First-principles data

Calculations on the added Co atom (originally bonded to 4 Cl) carrying 2 HCOO (the surface has 2 Cl fewer) on CoCl2 (10-14) with one CoCl2 unit added (1.49 nm² supercell) with r2SCAN+rVV10 yield a net Bader charge on the Co atom of 1.28 e, a total Bader charge on the ligands of -1.37 e, a displacement of the Co atom toward the vacuum of 0.31 Å, a minimum Co-surface bond length of 2.25 Å and a remaining surface coordination of the Co atom, ligands excluded of 2.
With DFT (r2SCAN), we obtain for the Sc_{Ta} defect in Ta2C (P-3m1, #164) a q_Bader(Sc) of 1.54 e, a local magnetic moment on Sc of 0 μB, a defect relaxation volume of 2.4 Å^3 and a shortest Sc-C interatomic distance of 2.26 Å.
With r2SCAN + T-matrix, we obtain for the Ni_{Si} defect in 4H-SiC (4H structure, defect on Si_h with net charge -1 and 3 unpaired electrons) (remark: not checked against measurements; the defect's scattering is probably a little low; a charged defect's resonance can depend on the cell's size; leaves out scattering by the defect's spin or reorientation) a minimum resonant phonon-scattering frequency, sharp or broad, from the phase shifts δ(ω) of 6.2 THz.
With DFT (PBEsol), we obtain for anatase TiO2 with 2 Al for Ti and 1 O vacancy in 32 formula units (lowest arrangement found, stress-free, space group C2/m) (remark: not checked against measurements) a lowest Γ-point optical phonon frequency (95-atom cell, no LO-TO splitting) of 63 cm^-1 and a Gamma-point frequency of the top optical branch (95-atom cell, nonanalytic term omitted) of 927 cm^-1.
Calculations on the protonolysis reaction Al(CH3)2Cl(g) + CH3SH(g) → Al(CH3S)(CH3)2(g) + HCl(g) with r2SCAN-D4//ωB97X-D3(BJ) yield a ΔH_rxn at 298 K of 60.6 kJ mol⁻¹.
With hybrid DFT (HSE06), we obtain for a Si vacancy near the interface of ZrO2/SiO2 on Si (001) (on the Si side, 7.2 Å from interface 1 (SiO2 on the top (001) face of Si), site with 4 Si nearest neighbors) (remark: one site in one model; a nearby site is lower; a lower state of another sort isn't counted; the defect moves or rebonds away from this site; not converged with the cell's size; this method missed its lab check) a defect effective U parameter centered on charge state -1 of 0.42 eV.
Calculations on an H atom (neighbours Ga at 1.72 Å (which has 4 O), In at 1.84 Å (4 O); nearest O at 2.38 and 2.42 Å) at an O vacancy with one H 3.9 Å away (charge 0; as H on metal; the missing O was bonded to 1 In and 2 Ga; the metals nearest to the vacant site are Ga at 1.8 Å, In at 1.8 Å, Ga at 2.3 Å, In at 3.3 Å and Ga at 3.5 Å) in a-In-Ga-O (cation ratio In:Ga = 1:5) with LAK on r2SCAN geometries (remark: a learned potential made the glass; this form is never the stable one in HSE06) yield a l = 0 component of the spin population in the atom's PAW augmentation sphere of 0.001 electrons.
Calculations on vacancy-mediated iron diffusion in NiSi2 (Fm-3m, #225) (substitutional on the Ni site, paired with V_Ni) with RPBE on r2SCAN geometries (remark: not checked against measurements) yield a binding energy of the solute–vacancy pair (positive values mean binding) of -0.02 eV.
With transition-state theory on HSE06-D3(BJ)//r2SCAN+rVV10 with a ωB97M-V cluster correction, we obtain for the reaction N-H* + AlCl3 → N-AlCl2* + HCl (first ligand exchange) on NH2/H-terminated Si(100)-(2×1) (one of each per dimer, all NH2 on the same side of the dimer row) (cell area 1.18 nm²) (remark: r2SCAN+rVV10 missed its lab check on barriers; the products lie above the transition state; the saddle may be that of another motion) a log10 surface reaction rate constant (s⁻¹, from the adsorbed state, 100 °C) of 2.7, a log10 surface reaction rate constant (s⁻¹, from the adsorbed state, 200 °C) of 5.0, a log10 surface reaction rate constant (s⁻¹, from the adsorbed state, 300 °C) of 6.5 and a log10 surface reaction rate constant (s⁻¹, from the adsorbed state, 400 °C) of 7.6.
With PW6B95-D3(BJ)//ωB97X-D3(BJ), we obtain for the gas-phase oxidative addition Ir(acac)(CO)2 + GeH4 → IrH(GeH3)(acac)(CO)2 (acac: acetylacetonate) (remark: the same calculation in ωB97M-V missed its lab check on activation energies) an enthalpy of the singlet transition state relative to the separated reactants at 298 K of 72.4 kJ mol⁻¹.
Calculations on the transition state for gas-phase ligand exchange between ReF6 and TiCl4 to give ReClF5 and TiCl3F (doublet channel, step 1 (of 2)) with ωB97X-D3(BJ) yield a Ti–F separation for the bond created by the reaction of 2.34 Å and a Ti-F MBO (bond formed on reaction) of 0.15.
Calculations on the fourth intermediate in the aqueous cleavage of the Hf-O bond of Hf(OH)3-OHf(OH)3 (a cluster model of HfO2) by H3PO4 (no further explicit waters, etchant at 1 mol/L, a path on which the metal first binds the new group; at this point: with the bond whole and a new group other than water on the metal) with B3LYP-D4/C-PCM yield a r(Hf–O_leaving) of 2.122 Å.
Calculations on the ligand transfer F* + AlCl(CH3)2 → CH3* + AlFCl(CH3), which hands CH3 to the added Zn atom (originally bonded to 5 F) on ZnF2 (110) with one ZnF2 unit added (1.65 nm² supercell) with r2SCAN+rVV10 yield a ΔZPE of activation from the adsorbed state of -0.01 eV, a zero-point energy correction to the transition-state energy, relative to the separated reactants of 0.01 eV and a ΔZPE of adsorption before reaction of 0.03 eV.
Calculations on the reaction Rh(CH2CHCHCH2)(Cp)* → Rh(Cp)* + CH2CHCHCH2* on Rh(111) with harmonic transition-state theory on RPBE//rev-vdW-DF2 (remark: an adsorbate's ring lies on the surface, and has nearly left its metal; DFT didn't follow the whole path) yield a log10 of the forward rate coefficient in s⁻¹ at 200 °C of 6.8, a log10 of the forward rate coefficient in s⁻¹ at 300 °C of 7.9 and a log10 of the forward rate coefficient in s⁻¹ at 400 °C of 8.6.
With r2SCAN+rVV10, we obtain for wurtzite GaN with Zn on 8.33% of the cation sites and Zr on 8.33% of the cation sites ((0001) film at +2% biaxial strain, one quasi-random Ga40Zn4Zr4N48 cell) an average Born effective charge of N perpendicular to the c axis of -2.73 e and a mean transverse (Born) effective charge Z*T of N for displacement and polarization along c of -2.91 e.
Calculations on H3O⁺-assisted hydrolysis of the Ge–N bond of GeF3-NHGe(OH)3 (a model cluster for the oxidized germanium nitride surface) in water (associative pathway, 3 additional explicit waters, etchant concentration 1 mol/L) with PBE0-D3(BJ)/SMD//B3LYP-D4 (remark: this method missed its lab check; probably too high, as the hydronium must stay beside the bond) yield a ΔG‡ at 25 °C (maximum rise in G from the reactants or any prior on- or off-path minimum) of 49.9 kJ mol⁻¹ and a log10 of the per-bond transition state theory rate in s⁻¹ at 25 °C in 1 M etchant of 4.0.
With DFT (r2SCAN), we obtain for a Zn atom (bonded to 4 O at 1.94 to 2.15 Å) in amorphous In-Ga-Zn oxide (In:Ga:Zn = 1:3:2) (defect-free, quenched sample 8) (remark: such values missed their lab check; a learned potential made the glass) a zinc-67 quadrupolar coupling C_Q of 23.3 MHz and an EFG asymmetry parameter η of 0.32.
Calculations on gaseous Si(OH)(OtBu)2 (name: bis(tert-butoxo)(hydroxo)silicon) with G0W0@ωB97X-D3(BJ)//ωB97X-D3(BJ) (remark: not checked against measurements) yield a vertical ionization energy from occupied level 25 (counted from the HOMO, degenerate levels as one) of 31.3 eV.
Calculations on the reaction H* + H* → H2(g) (recombinative desorption) at two top atoms that face each other across a trough (In-H and As-H) on otherwise unpassivated InAs(110) surface (1.57 nm² supercell) with transition-state theory on rev-vdW-DF2//r2SCAN+rVV10 (remark: r2SCAN+rVV10 missed its lab check on barriers) yield a base-10 logarithm of the barrier-crossing rate constant in s⁻¹ at 400 °C of 9.6, a base-10 logarithm of the barrier-crossing rate constant in s⁻¹ at 550 °C of 10.2 and a base-10 logarithm of the barrier-crossing rate constant in s⁻¹ at 700 °C of 10.6.
Calculations on Zn_i at the 30° Al-core Shockley partial in AlAs (F-43m, #216) (Burgers vector 1/6⟨112⟩, line along ⟨110⟩, glide plane (111), core structure: glide set, with its core atoms paired along the line, one defect per 16.1 Å of line) with DFT (r2SCAN) yield a shortest interatomic distance to Zn at the core in charge state +2 of 2.65 Å, a Loewdin partial charge of the zinc atom at the dislocation core, for overall defect charge +2 of 1.21 e, a distance of the lowest-energy site from the dislocation core centre, charge state +2 of 0.7 Å and a Voronoi excess volume, before segregation, of its most favourable core site at charge +2 of 3.0 %.
With rev-vdW-DF2, we obtain for IrCl(CO)3 adsorbed on Si-terminated IrSi(011) (axes b < a < c) precovered with 7.6 I per nm² (1.57 nm² cell) a longest Ir-C bond length in the adsorbate of 1.94 Å, a longest C-O bond length in the adsorbate of 1.15 Å and an intramolecular Ir–Cl bond length of the adsorbed species of 2.35 Å.
Calculations on a Ti atom (in C6H18N3Ti; bonded to 3 N, and to 3 Ir of the surface) of the adsorbed product of the step Ti(NMe2)4 → Ti(NMe2)3* + NMe2* on Ir(111) (clean surface) (coverage 0.98 × 10¹⁴ cm⁻²) with r2SCAN ΔSCF on r2SCAN+rVV10 geometries (remark: not checked against measurements; the product may have lower forms; less sure for a transition metal in a compound) yield a core-level Ti 2p3/2 binding-energy shift (relative to Ti bonded to 4 N in gaseous Ti(NMe2)4, after adding the adsorbate-free surface's work function) of -0.18 eV, an initial-state part of the Ti 2p3/2 shift (relative to Ti bonded to 4 N in gaseous Ti(NMe2)4, after adding the adsorbate-free surface's work function) of 2.50 eV and a final-state (screening) part of the Ti 2p3/2 shift (relative to Ti bonded to 4 N in gaseous Ti(NMe2)4, after adding the adsorbate-free surface's work function) of -2.68 eV.
With LAK on r2SCAN geometries, we obtain for an H that isn't a hydroxyl's at an O vacancy holding one H (charge 0; with one electron trapped on metals) in a-In-Ga-O (cation ratio In:Ga = 1:2) (remark: not checked against measurements; a learned potential made the glass; such forms are almost never the stable ones; some sites may ionize in a larger cell; some sites have a separate and much higher structure than the next lower charge's) an isotropic ¹H hyperfine constant averaged over the 8 sites coordinated by 1 In and 1 Ga of 48 MHz.
Calculations on a Ga atom (with a share of the trapped electrons; neighbours O at 1.93, 1.93, 2.00 and 2.27 Å; nearest metal Ga at 2.56 Å; 1.59 Å from the defect) at an O vacancy (charge 0; the missing O was bonded to 1 In, 2 Ga and 1 Zn; nearest metals Ga at 1.6 Å, Ga at 1.6 Å, In at 2.2 Å, Zn at 2.4 Å and In at 3.7 Å) in amorphous multicomponent oxide with In, Ga and Zn cations in a mole ratio of 2:1:1 with DFT (r2SCAN) (remark: such values missed their lab check; a learned potential made the glass) yield a ⁷¹Ga quadrupolar coupling constant C_Q of 18.6 MHz and an EFG asymmetry parameter η of 0.62.
Calculations on Hf0.5Zr0.5O2 (Pbcn, SG 60) (Hf16Zr16O64 SQS supercell, one configuration, matched to the polar phase's (011) plane at +2% biaxial strain, own lowest-energy orientation) with DFT (PBEsol) (remark: not checked against measurements) yield a minimum pseudocubic lattice parameter of 4.859 Å, a second-longest pseudocubic lattice parameter of 5.347 Å and a long-axis lattice parameter of the pseudocubic cell of 5.610 Å.
Calculations on gaseous Zr(OMe)4(OMe2) (name: (dimethyl ether)tetramethoxozirconium) with ωB97M-V without VV10//ωB97X-D3(BJ) yield a μ_tot of 1.72 D.
Calculations on the (V_{Al}–Hf_{Al}) defect complex in θ-Al2O3 (C2/m, #12) (charge +1, spin 3/2, on the Al site with 4 O at a mean 1.77 Å and the Al site with 4 O at a mean 1.77 Å, about Cs symmetry, nucleus: Hf with 6 O at 1.98 to 2.16 Å, part of the defect, 3.41 Å from the atom with the most spin) with hybrid DFT (HSE06) (remark: the ground state is unsure; the isotropic part lacks core polarization) yield a ¹⁷⁷Hf Fermi contact hyperfine interaction of -5.46 MHz and a dipolar ¹⁷⁷Hf hyperfine coupling constant T (A∥ = a_iso + 2T) of 0.69 MHz.
Calculations on CoCp2 adsorbed on fluorinated anatase TiO2(101), with 5.2 terminal F and 5.2 bridging F per nm² (molecular adsorption, coverage 0.86 nm⁻²) with r2SCAN+rVV10 (remark: a self-trapped state could be lower; the gap nearly closes, so it's sensitive to the cell and method) yield a net charge of the adsorbed species by Bader partitioning of 0.98 e, a vacuum level shift ΔE_vac due to adsorption of -3.50 eV and a magnitude of the net Hirshfeld spin moment on the adsorbate of 0.00 μB.
Calculations on the reaction O-H* + O-Hf(OtBu)3* → (O)2Hf(OtBu)2* + tBuOH (later ligand exchange; following O-H* + Hf(OtBu)4 → O-Hf(OtBu)3* + tBuOH; the grafted Hf is bonded to two O of the surface) on hydroxylated monoclinic HfO2(-111), with 2.3 terminal OH and 2.3 bridging OH per nm² (1.31 nm² cell) with r2SCAN+rVV10 (remark: the saddle may be that of another motion) yield a d(H–O) at the TS (bond formed) of 0.97 Å, a d(Hf–O) at the TS (bond formed) of 2.20 Å, a TS bond length of the O–H bond that is cleaved of 2.32 Å, a R(Hf-O) in the transition-state geometry, shorter of the two bonds broken of 2.31 Å, a transition-state interatomic distance of the Hf–O bond broken in the reaction, larger of two values of 3.98 Å and a lower bound on the imaginary vibrational wavenumber of the transition state of 118 cm^-1.
Calculations on an O atom (bonded to 1 B at 1.36 Å and 1 Si at 1.63 Å with an angle of 141°; bonded to the added B; 1.7 Å into the amorphous SiO2 from the interface) at a Si dangling bond (backed by two O and one Si) with B in place of the Si (charge 0; 1.0 Å into the amorphous SiO2 from the interface) in a stack of SiO2/Si(110) stack with r2SCAN ΔSCF on HSE06 geometries (remark: atoms' shifts narrowly missed their lab check; one small model of the interface) yield an EB(O 1s, with defect) − EB(O 1s, same atom without defect) of 0.33 eV.
Calculations on the fcc Al Σ13 (510)[001] symmetric tilt grain boundary containing Ti (solute coverage of one atom per 1.22 nm²) with DFT (r2SCAN) (remark: not checked against measurements; may depend on the cell's size) yield a FS segregation energy with the solute staying at the site exposed by cleavage, substitutional site in bulk Al as zero (negative = bound) of 1.01 eV.
With ωB97M-V/SMD//B3LYP-D4 with no outer waters, we obtain for Ce(C4H5O6)(H2O)6³⁺ (aq) (dodecahedral, singlet, ligand bound by 1 alcohol O and 1 carboxyl O, protonated at alcohol O and carboxyl O ×2; ligand, in any protonation state: L-tartrate) an ε_HOMO of -10.792 eV, a LUMO eigenvalue (state may have diffuse character) of -2.541 eV, an implicit solvation energy of -1732.4 kJ mol⁻¹ and an electric dipole moment with respect to the center of mass of 15.24 D.